## cubic ZrCuGa (#216), (110) facet, 10.5 Å thick film
r2SCAN results
electron work function: 3.99 eV

## Pt2B, (010) film, about 8 Å thick, with Ni for the outermost Pt
HSE06 results
electron work function: 4.78 eV

## orthorhombic ZrPt4Pd (#63), (010) facet, 11.9 Å thick film
LDA results
electron work function: 4.84 eV

## YNbSn (P4/nmm), (100) surface, 10.4 Å film
PBEsol results
electron work function: 3.71 eV

## Sn3CuO4, F substituting for O (next to 4 Sn) in a sheet, 1 in 16
LDA results
remark: doubtful
electron work function: 4.71 eV

## monoclinic IrPt2S6 (#12), nanosheet, 2-layer stack
r²SCAN+SOC results
electron work function: 6.16 eV

## tetragonal NbPd3Zn2 (#123), (110) facet, 6.0 Å thick film
r2SCAN results
electron work function: 4.46 eV

## orthorhombic NbPt2 (#71), (100) facet, 4.2 Å thick film
HSE06 results
electron work function: 4.84 eV

## La2RuSi (R3m), (11-20) surface, 10.4 Å film
r²SCAN+SOC results
electron work function: 3.02 eV

## tetragonal PtCu4 (#139), (110) facet, 7.7 Å thick film
SG4 results
electron work function: 4.85 eV

## YInBi2, slab cut parallel to the (110) plane, t ≈ 9 Å, outermost Y atoms replaced with Lu
r2SCAN results
electron work function: 3.88 eV

## tetragonal AuAg8 (#139), (110) facet, 12.2 Å thick film
HSE06 results
electron work function: 4.12 eV

## NbMo2SSe5, nanosheet
PBEsol results
electron work function: 5.47 eV

## orthorhombic Ti5Te (#65), (100) facet, 6.0 Å thick film
r2SCAN results
electron work function: 3.80 eV

## orthorhombic VWAsP (#31), (010) facet, 5.7 Å thick film
HSE06 results
electron work function: 4.99 eV

## monoclinic Zr2Ta3Ge4 (#14), (010) facet, 13.9 Å thick film
r2SCAN results
electron work function: 3.63 eV